First-principles data

According to HSE06, Sr2ZnNAs in P21/m has a calculated direct band gap of 1.538 eV.
At the PBEsol level, a (100) slab of Cs2TlSb (cesium thallium antimonide) in Imm2 (13.8 Å film) shows a calculated direct band gap of 0.489 eV.
According to HSEsol, a sheet of As5P in Aem2 (1 layer) has a calculated direct band gap of 1.076 eV.
According to HSE06, the (010) surface of Ga2Al3As4Sb in Imm2 (8.2 Å film) has a calculated direct band gap of 1.645 eV.
According to optB88-vdW, a film with its surfaces parallel to the (100) planes of HfZrSn2S8 (hafnium zirconium tin sulfide) (about 12 Å thick, with Se for the outermost S) has a calculated direct band gap of 0.272 eV.
At the HSE06 level, GeSi3 (100) in P-4m2 (5.8 Å film, hydrogen-capped) shows a calculated direct band gap of 2.079 eV.
At the r2SCAN+D3(BJ) level, CsTeSe3 (001) in P21/c (13.1 Å film) shows a calculated direct band gap of 1.094 eV.
According to HISS+SOC, Cu2InAlTe4 (copper indium aluminum telluride) in I-4 has a calculated direct band gap of 1.667 eV.